Computed values

Calculations on Rb2AlOHF5 (space group P2) with BSE on r²SCAN yield a linear dichroism at the O 1s absorption edge of 18.06 Mb and a BSE depth of the lowest-energy O K-edge XAS peak below the CBM of 8.0 eV.
With r2SCAN meta-GGA, we obtain for rhombohedral LaAlO3 (space group R-3c) a magnetic moment per atom of 0.00 μB/atom.
With r²SCAN with spin-orbit coupling, we obtain for Sc2Te3 (space group C2/m) an E_inv (r2SCAN, negative for inverted bands) of -0.76 eV.
Calculations on (NO)(PF6) (space group P21) with HSE06 hybrid DFT yield a theoretical minimum direct energy gap of 4.65 eV.